Calculated properties

r²SCAN+rVV10 run on non-crystalline GeSe, reaction Ge-Ge + HF → Ge-F + H-Ge of one molecule with one Ge-Ge bond, encounter complex, one 2.5 Å Ge–Ge bond taken as typical, attacked Ge bonded to 2 Se and 2 Ge, leaving Ge to 2 Se and 2 Ge angled at 92°, 99°, 144° from the bond (remark: a learned potential made the glass) finished: Bader charge on Ge at the site of attack = 0.53 e, Bader charge of the leaving germanium = 0.52 e, net Bader charge on the reacting molecule's F = -0.80 e, AIM charge on the hydrogen atom being transferred = 0.69 e
r²SCAN+rVV10 run on amorphous GeO2, reaction Ge-O + CH3OH → Ge-OCH3 + H-O of one molecule with one Ge-O bond, at one 1.75 Å bond picked for a low transition state, with the attacked Ge bonded to 4 O, and the leaving O to 2 Ge at an angle of 113° to the bond, with the molecule beside it, before it reacts (remark: a learned potential made the glass) finished: Bader charge on Ge at the site of attack = 2.53 e, Bader charge of the leaving oxygen = -1.23 e, net Bader charge on the reacting molecule's O = -1.19 e, AIM charge on the hydrogen atom being transferred = 0.66 e